Simulation summary

With SCAN, we obtain for Pb2HfZrO6 (space group R-3) an effective mass of electrons of 0.39 mₑ.

With r2SCAN+SOC, we obtain for a neutral P vacancy in BaPdP (space group P213) (24-atom cell) an electronic density of states near the Fermi level (within about 0.4 eV) of 0.437 states/eV per atom.

Calculations on a (0001)-oriented Sc2Hf2Zr surface (space group R-3m, No. 166) (slab thickness = 13.0 Å) with DFT (r2SCAN) yield a mean nearest-neighbour distance of 3.122 Å, a height difference between the highest and lowest nuclei in the film of 10.56 Å and a minimum distance between any two atoms of 3.103 Å.

Calculations on a (001)-oriented CuIn2Sb2 surface (space group P2_1/c, No. 14) (slab thickness = 11.2 Å) with PET-OMAD-S (machine-learned potential) yield a surface energy σ of 0.47 J/m².